amorphous InGaZnO<sub>4</sub> generated with a cooling rate of 3 K/ps, Zn atom (bonded to 4 O at 1.91 to 2.12 Å), defect-free, melt-quenched sample 7; r2SCAN (remark: such values missed their lab check; a learned potential made the glass; the sign means little, as η is near 1); C_Q(⁶⁷Zn): 22.7 MHz; EFG asymmetry parameter η: 0.94